{"formula": "Mg substituting for Ni at the Σ5 (310)[001] symmetric tilt grain boundary in CsCl-type NiAl", "case": "substituting on the most compressed Ni site, one solute atom per 0.78 nm²", "xc": "r²SCAN", "remark": "not checked against measurements", "E_seg relative to a substitutional site in bulk NiAl (negative if bound) [eV]": 0.02}